{"formula": "chlorine-on-oxygen substitutional defect in amorphous indium-gallium-zinc oxide (In:Ga:Zn molar ratio of 3:2:1)", "case": "EF = E_CBM, μ referenced to ½Cl2 and ½O2", "xc": "DD-PBE0", "remark": "a learned potential made the glass; not checked against measurements; some of its traps are shallow in r2SCAN, and may ionise in a larger cell", "SD of E_form over sites (charge state -1) [eV]": 0.77}
{"formula": "chlorine-on-oxygen substitutional defect in amorphous indium-gallium-zinc oxide (In:Ga:Zn molar ratio of 1:3:6)", "case": "EF = E_CBM, μ referenced to ½Cl2 and ½O2", "xc": "HISS", "remark": "a learned potential made the glass; not checked against measurements; some of its traps are shallow in r2SCAN, and may ionise in a larger cell", "SD of E_form over sites (charge state -1) [eV]": 1.1}
{"formula": "H_i in a-In-Ga-Zn-O (In:Ga:Zn = 3:1:1)", "case": "EF at the CBM, referenced to ½H2", "xc": "HSE06 (relaxed in HSE06)", "remark": "a learned potential made the glass; not checked against measurements; some of its traps are shallow in r2SCAN, and may ionise in a larger cell", "SD of E_form over sites (charge state -1) [eV]": 0.34}
{"formula": "O vacancy with two H inside, in amorphous InGaO (cation ratio In:Ga = 1:2)", "case": "EF = E_CBM, μ referenced to ½O2 and ½H2", "xc": "DFT (r2SCAN)", "remark": "a learned potential made the glass; not checked against measurements", "SD of E_form over sites (charge state +2) [eV]": 0.29, "SD of E_form over sites (charge state 0) [eV]": 0.41}
{"formula": "fluorine-on-oxygen substitutional defect in amorphous indium-gallium-zinc oxide (In:Ga:Zn molar ratio of 4:2:3)", "case": "EF = E_CBM, μ referenced to ½F2 and ½O2", "xc": "DFT (r2SCAN)", "remark": "a learned potential made the glass; not checked against measurements; some of its traps are shallow in r2SCAN, and may ionise in a larger cell", "SD of E_form over sites (charge state -1) [eV]": 0.43}
{"formula": "Cl_i in a-In-Ga-Zn-O (In:Ga:Zn = 2:2:1)", "case": "EF at the CBM, referenced to ½Cl2", "xc": "DFT (r2SCAN)", "remark": "a learned potential made the glass; not checked against measurements", "SD of E_form over sites (charge state -1) [eV]": 0.54}
{"formula": "interstitial H in amorphous In-Ga-O with an In/Ga atomic ratio of 2/1", "case": "EF at the CBM, referenced to ½H2", "xc": "hybrid DFT (HSE06)", "remark": "a learned potential made the glass; not checked against measurements", "SD of E_form over sites (charge state +1) [eV]": 0.23, "standard deviation of E_form across sites for q = -1 (only the hydride included at q = -1) [eV]": 0.31}
{"formula": "an O vacancy in amorphous InGaZnO4 of low density (5.53 g/cm³)", "case": "Fermi level at the conduction band minimum, against ½O2", "xc": "DD-PBE0", "remark": "a learned potential made the glass; not checked against measurements; some of its traps are shallow in r2SCAN, and may ionise in a larger cell", "SD of E_form over sites (charge state 0) [eV]": 0.46}